- glassy ZnSnO3, reaction Sn-O + H2 → Sn-H + H-O of one molecule with one Sn-O bond, lowest located in a site search for this bond type: rev-vdW-DF2 on r2SCAN+rVV10 geometries (remark: the same calculation in r2SCAN+rVV10 missed its lab check on reaction energies; a learned potential made the glass; the search is unsure in glasses with a metal; reducing the cations instead may be far more favourable; the attacked bond doesn't fully break) reaction energy (from the free gas and the empty glass, negative if favourable) 0.14 eV
- amorphous In-Ga mixed oxide with a molar In-to-Ga ratio of 2:1, O atom (bonded to 3 In and 1 Ga; 2.70 Å from the defect) at interstitial H (charge +1; as a hydroxyl; nearest metals In at 2.5 Å, In at 2.5 Å, In at 2.6 Å, In at 2.9 Å and Ga at 3.0 Å): LAK on r2SCAN geometries (remark: such values missed their lab check; a learned potential made the glass; the sign means little, as η is near 1) quadrupole coupling C_Q of ¹⁷O -2.28 MHz
- rutile tin dioxide, substitutional Co impurity at the Sn site (CoSn), uncharged, spin moment 1 μB per defect, 1e20 defects per cm³: r2SCAN + T-matrix and Boltzmann transport (remark: this method missed its lab check; leaves out scattering by the defect's spin or reorientation) lattice thermal conductivity at 300 K (perpendicular to c) 34.7 W/(m K), lattice thermal conductivity at 300 K (along c) 48.7 W/(m K)
- glassy Na2Si2O5, reaction Si-O + HF → Si-F + H-O of one molecule with one Si-O bond, representative scissile bond of 1.61 Å, attacked Si center 4-fold coordinated by O, departing O 2-fold by Si with a bond angle of 162°: PBE0-D3(BJ) on r2SCAN+rVV10 geometries (remark: a learned potential made the glass; leaves out any barrier to the bond's final parting; a higher saddle may lie on the way) calculated gap of the cell at Γ (at the transition state) 6.17 eV